With r²SCAN, we obtain for substitutional bromine on the chlorine site (site 2 of 3) in silver monochloride (R3m) (site fraction 1/12) (remark: doubtful) a cell parameter a of 4.298 angstrom, a lattice parameter c of 30.48 angstrom and a volumetric strain based on volume per atom of 1.034 %.

Calculations on the (11-20) surface of Mg2Zn3SSe4 (R3m) (6.0 Å film) with GGA-PBEsol yield a valence band maximum below the vacuum level of 5.82 eV.